With DFT (r2SCAN), we obtain for Ti substituting for Sc at the Σ3 (112)[1-10] symmetric tilt grain boundary in L1_2 Al3Sc (on the Sc site under the strongest compression, 1 solute/1.64 nm²) (remark: not checked against measurements) an E_seg relative to a substitutional site in bulk Al3Sc (negative if bound) of -0.45 eV.